DFT results

[rev-vdW-DF2] Rh(PF3) adsorbed on the Rh (211) facet (remark: some starts fell apart, so it may be short-lived): net adsorbate charge (Bader partitioning of the electron density) = -0.07 e, work function shift on adsorption at 1 adsorbate per 1.07 nm² = 0.28 eV, wavenumber of the stiffest harmonic adsorbate mode = 817 cm-1
[rev-vdW-DF2] RuCp2 adsorbed on Ru(0001) precovered with 7.5 H per nm², 1.59 nm² cell: net adsorbate charge (Bader partitioning of the electron density) = 0.09 e, adsorbate-induced work function change = -1.32 eV, wavenumber of the stiffest harmonic adsorbate mode = 3156 cm-1
[rev-vdW-DF2] CH3N(CH3)CHC(CH3)O on Ni-terminated δ-Ni2Si(100), axes b < a < c: net adsorbate charge (Bader partitioning of the electron density) = -0.80 e, work function shift on adsorption at 1 adsorbate per 1.05 nm² = -1.01 eV, wavenumber of the stiffest harmonic adsorbate mode = 3060 cm-1
[r²SCAN+rVV10] O2 adsorbed on hydroxylated α-Al2O3(0001), with 15.3 bridging OH per nm², coverage 0.73 per nm², intact: Bader net charge on the adsorbed molecule or its fragments = -0.01 e, change in vacuum level on adsorption = 0.01 eV, adsorbate spin magnetic moment from Hirshfeld partitioning (absolute value) = 1.98 μB
[r²SCAN+rVV10] Sn(NMe2)4 adsorbed on bare CoSi2(111), ending in a Si-Co-Si trilayer, not dissociated, surface concentration 0.91E14 cm-2 (remark: partly dissociated, with a bond stretched by over 18%; at best metastable, as a reacted form is lower in r2SCAN+rVV10): Bader net charge on the adsorbed molecule or its fragments = -1.20 e, work function shift upon adsorption = -1.93 eV
[r²SCAN+rVV10] di-sec-butylamine adsorbed on α-cristobalite SiO2(101) with 4.9 single silanols per nm², not dissociated, surface concentration 0.61E14 cm-2: Bader net charge on the adsorbed molecule or its fragments = 0.14 e, change in vacuum level on adsorption = -0.66 eV
[rev-vdW-DF2] MoONCl adsorbed on Mo/N-terminated β-Mo2N(001): net adsorbate charge (Bader partitioning of the electron density) = -1.20 e, work function shift on adsorption at 1 adsorbate per 1.08 nm² = 0.74 eV, wavenumber of the stiffest harmonic adsorbate mode = 751 cm-1
[rev-vdW-DF2] WF2 adsorbed on the W (110) facet: net adsorbate charge (Bader partitioning of the electron density) = -0.68 e, work function shift on adsorption at 1 adsorbate per 1.14 nm² = -0.22 eV, wavenumber of the stiffest harmonic adsorbate mode = 525 cm-1
[r²SCAN+rVV10] C2H6/fluorinated β-Ga2O3(010) (F_t 2.9 nm⁻², F_br 8.7 nm⁻²), not dissociated, surface concentration 0.73E14 cm-2 (remark: the surface is metastable, as it has a lower form): Bader net charge on the adsorbed molecule or its fragments = 0.05 e, change in vacuum level on adsorption = -0.29 eV
[rev-vdW-DF2] SiHCl adsorbed on the Co (0001) facet (remark: some starts fell apart, so it may be short-lived): net adsorbate charge (Bader partitioning of the electron density) = 0.08 e, work function shift on adsorption at 1 adsorbate per 0.85 nm² = -0.10 eV, wavenumber of the stiffest harmonic adsorbate mode = 2104 cm-1
[r²SCAN+rVV10] ZrCl4 on θ = 0.25 ML O (fcc hollows, 2×2) on Ir(111), not dissociated, surface concentration 0.98E14 cm-2: Bader net charge on the adsorbed molecule or its fragments = 0.17 e, work function shift upon adsorption = 0.28 eV
[rev-vdW-DF2] adsorbed Ta(NH)F5 species on the N-terminated (10-11) facet of ε-phase TaN (remark: some starts fell apart, so it may be short-lived): net adsorbate charge (Bader partitioning of the electron density) = -1.79 e, work function shift on adsorption at 1 adsorbate per 1.12 nm² = 0.64 eV, wavenumber of the stiffest harmonic adsorbate mode = 3317 cm-1
[r²SCAN+rVV10] CpH adsorbed on bare NiAl(110), not dissociated, surface concentration 1.08E14 cm-2: Bader net charge on the adsorbed molecule or its fragments = -0.74 e, work function shift upon adsorption = -1.05 eV
[r²SCAN+rVV10] pyridine adsorbed on aminated monoclinic HfO2(001), with 3.8 bridging NH2 and 3.8 bridging OH per nm², coverage 0.95 per nm², intact (remark: the surface is metastable, as it has a lower form): Bader net charge on the adsorbed molecule or its fragments = 0.02 e, change in vacuum level on adsorption = -0.93 eV
[r²SCAN+rVV10] AlCl3 adsorbed on fluorinated MgO(111), with 13.1 bridging F per nm², not dissociated, surface concentration 1.09E14 cm-2: Bader net charge on the adsorbed molecule or its fragments = 0.05 e, change in vacuum level on adsorption = 1.16 eV
[rev-vdW-DF2] CH3NCH2CHN(CH3)CH3 adsorbed on Ni/Si-terminated NiSi(111): net adsorbate charge (Bader partitioning of the electron density) = -1.37 e, work function shift on adsorption at 1 adsorbate per 1.16 nm² = -1.25 eV, wavenumber of the stiffest harmonic adsorbate mode = 3048 cm-1
[r²SCAN+rVV10] Si(nPr)(OMe)3 adsorbed on bare TiN(100), not dissociated, surface concentration 0.56E14 cm-2: Bader net charge on the adsorbed molecule or its fragments = -0.01 e, work function shift upon adsorption = -0.32 eV
[r²SCAN+rVV10] AlMe3 adsorbed on fluorinated hexagonal La2O3(0001), with 15.0 F per nm², not dissociated, surface concentration 0.83E14 cm-2 (remark: one of several forms of this termination; the surface is metastable, as it has a lower form): Bader net charge on the adsorbed molecule or its fragments = 0.10 e, change in vacuum level on adsorption = 0.06 eV
[rev-vdW-DF2] MoH2Cp2 adsorbed on Mo(110) precovered with 1.1 (Cp) per nm², 1.75 nm² surface supercell (remark: it may split as it lands): net adsorbate charge (Bader partitioning of the electron density) = -1.61 e, adsorbate-induced work function change = -0.58 eV, wavenumber of the stiffest harmonic adsorbate mode = 3148 cm-1
[r²SCAN+rVV10] N2O/fluorinated rutile-TiO2(110) (F_t 5.2 nm⁻², F_br 5.2 nm⁻²), not dissociated, surface concentration 0.87E14 cm-2 (remark: the surface is metastable, as it has a lower form): Bader net charge on the adsorbed molecule or its fragments = 0.00 e, change in vacuum level on adsorption = 0.02 eV
[r²SCAN+rVV10] benzene adsorbed on Si(100)-(2×1), with one Cl on each dimer atom, not dissociated, surface concentration 0.85E14 cm-2: Bader net charge on the adsorbed molecule or its fragments = 0.02 e, change in vacuum level on adsorption = -0.04 eV
[r²SCAN+rVV10] SiH2Cl2/fluorinated rutile-SnO2(110) (F_t 4.7 nm⁻², F_br 4.7 nm⁻²), not dissociated, surface concentration 0.78E14 cm-2 (remark: at best metastable, as a reacted form is lower in r2SCAN+rVV10): Bader net charge on the adsorbed molecule or its fragments = 0.04 e, change in vacuum level on adsorption = 0.03 eV
[r²SCAN+rVV10] acetone adsorbed on hydroxylated monoclinic ZrO2(-111), with 4.5 bridging OH per nm², coverage 0.75 per nm², intact (remark: a bond of the surface opens): Bader net charge on the adsorbed molecule or its fragments = -0.13 e, change in vacuum level on adsorption = -0.19 eV
[rev-vdW-DF2] Ti(cyclo[CCHCHCHCH])(N(CH3)2)3 adsorbed on Al-terminated Al3Ti(110): net adsorbate charge (Bader partitioning of the electron density) = -1.50 e, work function shift on adsorption at 1 adsorbate per 1.87 nm² = -0.75 eV, wavenumber of the stiffest harmonic adsorbate mode = 3130 cm-1
[rev-vdW-DF2] Cp adsorbed on Al-terminated γ-TiAl(110): net adsorbate charge (Bader partitioning of the electron density) = -0.75 e, work function shift on adsorption at 1 adsorbate per 1.37 nm² = -0.05 eV, wavenumber of the stiffest harmonic adsorbate mode = 3141 cm-1
[rev-vdW-DF2] Hf(NH)Cl3 adsorbed on Hf/N-terminated HfN(100): net adsorbate charge (Bader partitioning of the electron density) = -1.17 e, work function shift on adsorption at 1 adsorbate per 1.03 nm² = 0.67 eV, wavenumber of the stiffest harmonic adsorbate mode = 3434 cm-1
[r²SCAN+rVV10] CoCp2 adsorbed on a free sheet of graphene, not dissociated, surface concentration 0.77E14 cm-2: Bader net charge on the adsorbed molecule or its fragments = 0.25 e, work function shift upon adsorption = -1.45 eV, adsorbate spin magnetic moment from Hirshfeld partitioning (absolute value) = 0.71 μB
[rev-vdW-DF2] AlCpCl adsorbed on Al/Sc-terminated Al3Sc(111) (remark: some starts fell apart, so it may be short-lived): net adsorbate charge (Bader partitioning of the electron density) = -0.67 e, work function shift on adsorption at 1 adsorbate per 1.16 nm² = -0.20 eV, wavenumber of the stiffest harmonic adsorbate mode = 3138 cm-1
[r²SCAN+rVV10] HfCp(NMe2)3 adsorbed on bare monoclinic WO3(001), not dissociated, surface concentration 0.92E14 cm-2 (remark: the gap nearly closes, so it's sensitive to the cell and method): Bader net charge on the adsorbed molecule or its fragments = 0.89 e, change in vacuum level on adsorption = -2.06 eV, adsorbate spin magnetic moment from Hirshfeld partitioning (absolute value) = 0.99 μB
[rev-vdW-DF2] SiF2I on the Si-terminated (021) facet of TiSi2 in the C49 structure (axis convention a < c < b) (remark: a pose with a barely broken bond is lower; some starts fell apart, so it may be short-lived): net adsorbate charge (Bader partitioning of the electron density) = -0.27 e, work function shift on adsorption at 1 adsorbate per 1.36 nm² = 0.13 eV, wavenumber of the stiffest harmonic adsorbate mode = 876 cm-1
[rev-vdW-DF2] PF adsorbed on the Al/Co-terminated CoAl(110) surface: net adsorbate charge (Bader partitioning of the electron density) = -0.63 e, work function shift on adsorption at 1 adsorbate per 0.91 nm² = 0.11 eV, wavenumber of the stiffest harmonic adsorbate mode = 790 cm-1
[r²SCAN+rVV10] SiH2(NEt2)2 adsorbed on Si0.5Ge0.5(100)-(2×1), with one H on each dimer atom, not dissociated, surface concentration 0.41E14 cm-2 (remark: one random arrangement of the alloy): Bader net charge on the adsorbed molecule or its fragments = -0.01 e, change in vacuum level on adsorption = -0.20 eV